triclinic C₁₈H₁₄N₄O₂S [P1̄]
functional: r2SCAN with spin–orbit coupling
spin-orbit-induced spin splitting in the valence band: 0.00 meV
valence-band linear Rashba/Dresselhaus spin-splitting coefficient: 0.00 eV Å
conduction-electron spin splitting: 0.00 meV
coefficient α of the linear-in-k spin splitting in the conduction band: 0.00 eV Å

monoclinic C₇H₅ClN₂O [P2₁/c]
functional: r2SCAN with spin–orbit coupling
spin-orbit-induced spin splitting in the valence band: 0.00 meV
valence-band linear Rashba/Dresselhaus spin-splitting coefficient: 0.00 eV Å
conduction-electron spin splitting: 0.00 meV
coefficient α of the linear-in-k spin splitting in the conduction band: 0.00 eV Å